Computed values

Compound  Symmetry  experiment  Theory  Remark  Heat of formation [eV atom⁻¹]
HfAuIn  I4/mmm  -  HSE06  doubtful: it includes the strain energy of another functional's geometry  -0.40
Ga5InFe2Sc8  No. 139  -  PBEsol  -  -0.52
Fr9Bi2Sb  Immm  -  OFR2  doubtful: it includes the strain energy of another functional's geometry  -0.35
Sc3TiNiPd3  C2/c  -  PBEsol  -  -0.68
Ni3Sr2  No. 164  -  AM05  doubtful: it includes the strain energy of another functional's geometry  -0.03
SnMgCs2Te4  No. 121  -  PBEsol  -  -0.75
Zr2Ti2Fe2As3  Amm2  -  LDA  doubtful: it includes the strain energy of another functional's geometry  -0.88
AuZr  No. 129  -  LDA  doubtful: it includes the strain energy of another functional's geometry  -0.57
indium monosulfide  No. 140  InS (Pnnm): formation enthalpy = -133.9 kJ/mol, or -0.6939 eV/atom (298 K)  r2SCAN  -  -0.59
IrFeCaP2  No. 119  -  LDA  doubtful: it includes the strain energy of another functional's geometry  -0.95
ordered CdSe0.5Te0.5  No. 26  -  r2SCAN  -  -0.65
Pt3IrSr4Si4  No. 121  -  r2SCAN  -  -0.80
Pb3BaSe3S  No. 139  -  PBEsol  -  -0.89
Co3Fe4  No. 166  -  PBEsol  -  -0.02
ScIBr  No. 11  -  r2SCAN  doubtful: it includes the strain energy of another functional's geometry  -1.64
AlGaNSb  No. 9  -  HSE06  -  -0.30